Computed values

VRh [Cmmm, no. 65] / rev-vdW-DF2 / density of electronic states g(E) within roughly 0.4 eV on either side of the Fermi level: 0.883 states/eV per atom